Simulation summary

V_O with added S near the a-ZrO2/a-Al2O3 interface, 0.1 Å from interface 1 on the amorphous Al2O3 side by HISS (remark: one site in one model; the passivant doesn't stay bonded at the defect; includes a wider rearrangement of the stack; an unsure charge correction; the same calculation in HSE06 missed its lab check) -> transition level above valence band of amorphous ZrO2 (+6/+2) 2.64 eV